compound & symmetry & system & functional & remark & substitution energy E$_{sub}$ [eV] \\
\hline
ferroelectric LiTaO$_{3}$ & - & Hg-on-Li substitution, 1 in 8 & PET-OMat-S+D3(BJ) (machine-learned potential) & - & 5.2 \\
alpha-Ta & - & Fe at a substitutional site, 1 in 32 & PET-OMat-S (machine-learned potential) & - & 0.0 \\
GaInN$_{2}$ & P3m1 & Zn-on-In substitution, 1 in 9 & DFT-LDA & - & 0.9 \\
Rh$_{3}$Si$_{2}$ & P-3m1 & Co-on-Rh substitution (12-fold site), 1 in 18 & r2SCAN meta-GGA & - & 1.1 \\
KSbSe$_{2}$ & P2/c & Bi-on-Se substitution (site 2 of 2), 1 in 16 & DFT (PBE) & - & 2.1 \\
elpasolite Rb$_{2}$KGaF$_{6}$ & - & Cs-on-K substitution, 1 in 4 & MACE-MPA-0 (machine-learned potential) & - & 1.0 \\
Na$_{2}$Te & Pnma & Se-on-Te substitution, 1 in 8 & DFT (PBE) & - & -0.3 \\
Co2ZrSi2 & I4/mmm & Mo substituting for Zr, 1 in 5 & BLYP & doubtful: it includes the strain energy of another functional's geometry & 2.7 \\